First-principles data

Q: What does DFT-r2SCAN give for C-doped Si₃Ge (P-4m2, 0.694% of Si sites substituted, 2.5×10²⁰ cm⁻³) (ordered alloy, periodic array of neutral dopants, site beside 4 Si, at the undoped r2SCAN lattice, site symmetry -42m, no spin-orbit coupling) (remark: not checked against measurements)?
A: The theoretical undoped host band gap is 0.553 eV.

Task: estimate the DFT-HSE06 result for an adatom of O on free-standing monolayer WSe2 (2H) under 2% biaxial compression (remark: the same atoms are lower as another defect; such values missed their lab check).
Answer: charge-state transition level (−/0) referenced to the VBM 2.37 eV, charge-state transition level (−/0) under the CBM -0.22 eV and (0/-1) transition level referenced to vacuum -3.03 eV

Task: estimate the RPBE result for the W(110)–Ir(111) contact (bcc W, fcc Ir) (sequence from the lowest layer up, 14:15 near-coincidence of surface cells, strains within 1.4%, 11° rotation between one crystal's close-packed rows and the next's) (remark: the same calculation in r2SCAN missed its lab check; an idealized interface).
Answer: Wa for Ir over W 4.75 J m-2

Q: What does B3LYP-D4/C-PCM with 12 explicit outer waters give for aqueous [RuO4] (tetrahedral, singlet)?
A: The average Ru=O bond length is 1.679 Å, the mean H-bond count with outer waters (solute as donor) is 0.0 and the average hydrogen-bond number ⟨NHB⟩ (donor: outer waters, acceptor: solute) is 0.0.

Q: What does r2SCAN+rVV10 give for the reaction Si-H* + Ru(EtCp)(dmpd) → Si-Ru(EtCp)* + Hdmpd (Ru(EtCp)(dmpd) = (2,4-dimethylpentadienyl)(ethylcyclopentadienyl)ruthenium) on Si(100)-(2×1):H with one H per dimer atom (1.18 nm² supercell) (remark: this method missed its lab check on barriers; crowded by its periodic images)?
A: The activation energy Ea referenced to the adsorbed state is 1.64 eV and the energy of the transition state with respect to the separated reactants is 1.02 eV.

Q: What does r2SCAN+rVV10 on rev-vdW-DF2 geometries give for an ordered monolayer of the silanetriol C6H8O3Si (O-H* + R-Si(OH)3 → O-Si(OH)2R* + H2O, R = phenyl) on (0001) face of beta-Si₃N₄ covered with 6.0 OH and 6.0 NH per nm² (surface density 4 molecules per nm², 2 in each cell) (remark: not checked against measurements; the silanes aren't cross-linked)?
A: The grafting energy per molecule from the vapour onto the ungrafted surface (favourable when negative) is -0.87 eV.

Q: What does r2SCAN ΔSCF on r2SCAN+rVV10 geometries give for a surface Ir atom (bonded to 9 Ir, and to O of the adsorbate; 1.2 Å below the adsorbate-free surface's top heavy atom) beside reacted AlMe2(OiPr) (split into C4H10AlO (on Ir and O) and CH3 (on O)) on O-covered Ir(111) (0.25 ML, fcc sites, 2×2) (at a coverage of 0.98/nm²) (remark: its lab check passed, but had no case like this; other products may be lower)?
A: The Ir 4f7/2 binding energy (referenced to the Fermi level, calibrated to one measured line) is 60.78 eV, the Ir 4f7/2 binding energy shift relative to the substrate peak is -0.02 eV, the initial-state part of BE(Ir 4f7/2) − BE(substrate Ir 4f7/2) is -0.04 eV and the final-state relaxation term in BE(Ir 4f7/2) − BE(substrate Ir 4f7/2) is 0.02 eV.

Q: What does PBE0-D3(BJ)//ωB97X-D3(BJ) give for the gas-phase dissociative ionization e⁻ + SnH3(iPr) → SnH3⁺ + iPr + 2 e⁻ (remark: not checked against measurements)?
A: The thermochemical onset at 0 K is 10.07 eV.